First-principles data

Crystal & Symmetry & Theory & Result \\
\hline
Sr2MnNbO6 & I4/m & r²SCAN+SOC & m_orb(Mn) for M ∥ c -0.026 Bohr magnetons; Mn orbital moment for magnetization along [4 −1 0] -0.005 Bohr magnetons \\
ScSb & Pm-3m & r²SCAN & orbital-resolved DOS at EF for Sc 3d (eV⁻¹ per Sc atom) 1.03; orbital-resolved DOS at EF for Sb 5s (eV⁻¹ per Sb atom) 0.014; orbital-resolved DOS at EF for Sb 5p (eV⁻¹ per Sb atom) 0.36 \\
yttrium borate & Cmcm, no. 63 & r²SCAN & elastic constant C44 126 GPa; elastic constant C55 122 GPa; elastic constant C66 82.3 GPa \\
Ti₂Sc₄N₃S₃ & C2/c, no. 15 & r²SCAN & plasma frequency ωp 2.59 eV; vF,rms 3.54 ×10⁵ m/s; ρ·λ 26.7 ×10⁻¹⁶ Ω m²; plasma frequency along the direction where it is lowest 1.08 eV; largest principal plasma frequency 3.14 eV; resistivity–mean free path product along the best axis 18.6 ×10⁻¹⁶ Ω m² \\
InFeKH₆ & P312, no. 149 & HSE & computed VBM–CBM gap 3.22 eV \\
Co₂Fr₆O₅ & Cm, no. 8 & r²SCAN+U+rVV10 & avg. Bader charge (Fr) 0.79 e; avg. Bader charge (Co) 1.04 e; avg. Bader charge (O) -1.36 e \\
Pt₃Ge₂ & Cmcm, no. 63 & r²SCAN & elastic constant C44 74.9 GPa; elastic constant C55 61.6 GPa; elastic constant C66 44.3 GPa \\
Rh₄ScSr₂Sb₃ & P-4m2, no. 115 & r²SCAN & reflectance at a wavelength of 450 nm 44 %; reflectance at a wavelength of 550 nm 42 %; reflectance at a wavelength of 633 nm 46 %; reflectance at a wavelength of 650 nm 47 % \\